| crystal | method | remark | result |
|---|---|---|---|
| Mo(110) on CaMoO₄(001) (scheelite structure) | r²SCAN+rVV10 with HSE06 band edges | - | electron barrier 0.559 eV |
| Hf₃Te₂(001) [I4/mmm] deposited on LaOCl(001) [P4/nmm] | r²SCAN+rVV10 with HSE06 band edges | this method failed a lab check: a barrier's change between two metals on one substrate | electron barrier 1.68 eV; hole barrier 3.93 eV |